Calculated properties

[a mean-field microkinetic model on optB88-vdW//rev-vdW-DF2 (worse than guessing on published processes)] thermal ALD of MoSi2 on Mo/Si-terminated tetragonal MoSi2(110) from MoBr4, then Si2H6, doses: 10 Pa for 2 s then 100 Pa for 10 s, with 5 s purges (remark: this model missed its lab check; growth from the precursor alone may be false; self-limited growth; the amount may depend on the film's assumed reach; the outcome rests on a by-product's vapour pressure, which is very unsure): net per-cycle Mo growth at 400 °C = 20 atoms/nm², net per-cycle Si growth at 400 °C = 39 atoms/nm²
[a mean-field microkinetic model on optB88-vdW//rev-vdW-DF2 (worse than guessing on published processes)] plasma-free ALD of Mo metal on Mo(110) by successive pulses of Mo(C6H6)2, HI and H2, doses: 10 Pa for 2 s then 100 Pa for 10 s then 100 Pa for 10 s, with 5 s purges (remark: this model missed its lab check; the model has no sink for the precursor's carbon, so any that stays limits growth; unlimited, CVD-like growth from an endless supply of gas, with solid MoC favoured): net per-cycle Mo growth at 100 °C = 34 atoms/nm²
[a mean-field microkinetic model on optB88-vdW//rev-vdW-DF2 (worse than guessing on published processes)] thermal ALD of Mo2N on Mo/N-terminated β-Mo2N(001) from MoF6, then NH3, doses: 10 Pa for 2 s then 100 Pa for 10 s, with 5 s purges (remark: this model missed its lab check; the model lacks some of a nitride's states, so a lack of growth may be false; saturation is unsure, as dense layers rebuild the surface; no growth of Mo2N, with solid MoF3 favoured; that may be false, as this functional puts deposition too far uphill): net per-cycle Mo growth at 200 °C = 0.00 atoms/nm², net per-cycle N growth at 200 °C = 0.00 atoms/nm², net per-cycle Mo growth at 300 °C = 0.00 atoms/nm², net per-cycle N growth at 300 °C = 0.00 atoms/nm²
[a mean-field microkinetic model on RPBE//rev-vdW-DF2 (worse than guessing on published processes)] thermal ALD of Mo5Si3 on Si-terminated Mo5Si3(110) from MoO2Cl2, then SiCl4, then H2, doses: 10 Pa for 2 s then 100 Pa for 10 s then 100 Pa for 10 s, with 5 s purges (remark: this model missed its lab check; saturation is unsure, as dense layers rebuild the surface; no growth of Mo5Si3, with solid SiO2 favoured; that may be false, as this functional puts deposition too far uphill): net per-cycle Mo growth at 100 °C = 0.00 atoms/nm², net per-cycle Si growth at 100 °C = 0.00 atoms/nm², net per-cycle Mo growth at 200 °C = 0.00 atoms/nm², net per-cycle Si growth at 200 °C = 0.00 atoms/nm², net per-cycle Mo growth at 300 °C = 0.00 atoms/nm², net per-cycle Si growth at 300 °C = 0.00 atoms/nm²